ordered Si0.5Ge0.25Sn0.25 (R-3m, #166), B substituting for Si (next to 3 Ge and 1 Sn), 1 in 16 | r²SCAN | substitutional energy: 1.24 eV
UWB4 (Cmmm, #65), Sr substituting for U, 1 in 4 | HSE (remark: doubtful) | M_tot per cell: 5.502 μB
A15 Nb3Ga | r²SCAN | density of states within about 0.4 eV of the Fermi energy: 1.203 states/eV per atom
CrPd6Zn (Pmmm, #47), Pt substituting for Pd (next to 2 Cr, 8 Pd and 2 Zn), 1 in 24 | GGA-PBEsol | substitutional energy: -0.17 eV
MnRh2Al (110) surface (Fm-3m, #225), 6.3 Å film | LDA | density of states within about 0.2 eV of the Fermi energy: 0.814 states/eV per atom | largest on-site spin moment: 3.983 μB
Ca2Mg3Ag (10-10) surface (P63/mmc, #194), 5.3 Å film | r2SCAN+D4 (remark: doubtful: it includes the strain energy of another functional's geometry) | γ_surf: 0.70 J m-2
La4SSe5 (Immm), neutral La vacancy (next to 6 Se), 30-atom cell | GGA-PBEsol (remark: doubtful: the moment doesn't fit the electron count, so bands are partly filled on this k-mesh) | M_tot per cell: 0.666 μB | largest on-site spin moment: 0.064 μB
WPd9Zn2 (P4/mmm, #123), Au substituting for Pd (site 3 of 4), 2.78% Au | r2SCAN+SOC | density of states within about 0.4 eV of the Fermi energy: 0.601 states/eV per atom
Pd5Cu2Sb (C2/m, #12), neutral Sb vacancy defect, 32-atom cell, from the pure elements | HSE (remark: doubtful: it includes the strain energy of another functional's geometry) | E_f: 3.25 eV
Li2UN2 (11-20) surface (P-3m1, #164), 6.9 Å film | mBEEF (remark: doubtful: it includes the strain energy of another functional's geometry) | γ_surf: 1.03 J m-2
YFe2GeP (100) surface (I4mm, #107), 7.7 Å film | HSE (remark: doubtful: it includes the strain energy of another functional's geometry) | γ_surf: 0.68 J m-2
Ti3Ge (Cmcm, #63) | MVS | density of states within about 0.2 eV of the Fermi energy: 0.649 states/eV per atom
BiAs3Se6 (010) surface (P21/m, #11), 3.8 Å film | HSE | calculated VBM–CBM gap: 2.16 eV
NaAcPb2S4 (I4/mmm, #139), Ca substituting for Na, 1 in 4 | HSE | calculated largest gap near EF: 1.346 eV | calculated E_gap (HOMO-LUMO): 0.000 eV
TiV2WSi2 (Pm) | r²SCAN | θD^el: 378.2 K
Ti5NbZn6 (Immm, #71) | MACE-MPA-0 (machine-learned potential) | mean atomic volume: 15.7 Å³ per atom